Q: What does DFT-PBE give for L12 VPt₃ (111) (6.8 Å thick film)?
A: The average nearest-neighbour interatomic distance is 2.705 Å, the vertical distance between the film's topmost and bottommost nuclei is 4.478 Å and the minimum atomic pair distance r_min is 2.694 Å.

Task: estimate the DFT-r2SCAN result for the (010) face of bismuth selenoiodide (BiSeI) (Pnma, orthorhombic) (4.2 Å thick film).
Answer: average nearest-neighbour interatomic distance 2.737 Å, vertical distance between the film's topmost and bottommost nuclei 2.934 Å and minimum atomic pair distance r_min 2.648 Å